Calculations on NbMoSi4 in C2/m (at 6 gigapascals) with DFT-HSE06 yield a volume of 13.5 Å³ per atom.
With DFT-r2SCAN, we obtain for YSc2InN4 in Pmmm a lattice constant a of 3.296 Å, a lattice constant b of 4.701 Å, a lattice constant c of 6.518 Å, a density of 5.750 g/cm³, a mean distance to the nearest neighbour of 2.307 Å and a shortest distance from Y to its first shell of neighbours of 2.336 Å.
With DFT-HSE06, we obtain for HfTi2GeC4 in P3m1 (remark: doubtful: it includes the strain energy of another functional's geometry) a formation energy of -0.13 eV per atom.
Calculations on Rh5Co in P4/mmm (at 3 gigapascals) with DFT-PBEsol yield a lattice constant a of 2.650 Å, a lattice constant c of 11.02 Å, a density of 12.31 g/cm³, a mean distance to the nearest neighbour of 2.597 Å, a shortest distance from Co to its first shell of neighbours of 2.543 Å and a longest distance from Co to its first shell of neighbours of 2.650 Å.
Calculations on RbKAuAs in P21/m (under biaxial strain of -2.25% in the (010) plane, other dimensions fixed) with MACE-MPA-0 (machine-learned potential) yield an energy relative to the unstrained cell of 6.217 meV/atom and a mean in-plane stress, positive in tension of -1.453 GPa.
Calculations on MgSn2S2Se in Immm (keeping the MgPb2S2Se lattice) with SCAN0 yield a calculated smallest direct gap of 2.048 eV.
With r2SCAN+D3(BJ)-ATM, we obtain for Zr3Sc2Zn in P4/mmm a calculated band gap of 0.00 eV.
With DFT (LDA), we obtain for MgGa2S3Se in P1 a volume of 21.8 Å³ per atom.
Calculations on wurtzite boron monophosphide (under uniaxial strain of -0.8% in the [11-20] direction) with CAM-B3LYP yield a calculated band gap of 4.67 eV. Measurements on unstrained BP (F-43m) find a band gap of 2.1 eV (indirect).
Calculations on Al4P3As in R3m with LAK yield a volume of 21.4 Å³ per atom.
Calculations on Si7C in P-4m2 ((110) biaxial strain, ε = -2.4%) with DFT-r2SCAN yield a strain normal to the (110) plane of 1.727 %.
With rVV10, we obtain for H4SnP2F2 in C2/m ((001) biaxial strain, ε = -2%) an energy relative to the unstrained cell of 2.384 meV/atom and a mean in-plane stress, positive in tension of -1.349 GPa.
Calculations on NaAsTi2O6 in C2/m with DFT-PBEsol yield a mean electron effective mass of 1.37 electron masses.
With DFT-PBEsol, we obtain for GaAl2P3 in P3m1 (at 2 gigapascals) a lowest optical phonon at the zone centre (negative if imaginary) of 77.57 cm⁻¹, a mean lattice thermal conductivity at 300 K of 46.29 W/(m K), a lattice thermal conductivity across the c axis at 300 K of 51.84 W/(m K), a lattice thermal conductivity along the c axis at 300 K of 35.20 W/(m K) and a mean lattice thermal conductivity at 300 K with a single isotope of each element of 47.40 W/(m K).
Calculations on Ti3GaC in Cmcm with DFT-r2SCAN yield a density of states within about 0.2 eV of the Fermi level of 0.617 states/eV per atom.
With PET-OMat-S (machine-learned potential), we obtain for Sc4NiIr3 in I4/mmm a volume of 16.7 Å³ per atom.
With DFT (LDA), we obtain for Zn4As2IBr in I-4 a formation energy of -0.41 eV per atom.
Calculations on Ti4PAsBiSb in P2/m with DFT-r2SCAN yield a shortest distance from P to its first shell of neighbours of 2.391 Å and a longest distance from P to its first shell of neighbours of 2.430 Å.
With DFT-r2SCAN, we obtain for Ti5VNiPd in Pmm2 a longest distance from Ti to its first shell of neighbours of 3.043 Å.
With DD-r2SCANH, we obtain for BeZnS2 in Pmc21 a calculated band gap of 4.90 eV.
Calculations on BeCdSi2As4 in I-4 with DFT-r2SCAN yield a formation energy of -0.21 eV per atom.
Calculations on KH4WNS4 in I-4 with rev-vdW-DF2 (remark: doubtful) yield a hole mass (harmonic mean over directions) of 2.434 m_e.
With DFT-HSE06, we obtain for NaK2AlF6 in Fm-3m a calculated smallest direct gap of 9.281 eV.
Calculations on TaSnSe2 in P-6m2 (-2.25% [1-100] uniaxial strain, lateral dimensions fixed) with DFT-HSE06 yield a calculated band gap of 0.00 eV.